Simulation summary

Crystal	Space group	System	Method	Remark	Result
Ru	P6_3/mmc, #194	jump of one solute Ni atom into a neighboring Ru vacancy, 2.64 Å hop along (0.33, 0.67, 0.5) in fractional coordinates	r2SCAN + a wind-force scattering model	this method missed its lab check; not relaxed in its magnetic state; the calculated sign isn't robust; its sign is often wrong in transition metals	electron-wind coefficient K = Z*_wind ρ for current along the jump (negative for a push along the electron flow) 22 μΩ·cm; electron-wind coefficient K = Z*_wind ρ for current along c (negative for a push along the electron flow) 13 μΩ·cm; electromigration wind-force coefficient K, Z*_wind·ρ, current ⊥ c (negative when the force is along the electron flow) 39 μΩ·cm
Al	Fm-3m, #225	jump of one solute In atom into a neighboring Al vacancy, 2.83 Å hop along (0, 0.5, 0.5) in fractional coordinates	RPBE + a wind-force scattering model	the same calculation in r2SCAN missed its lab check	electron-wind coefficient K = Z*_wind ρ for current along the jump (negative for a push along the electron flow) -91 μΩ·cm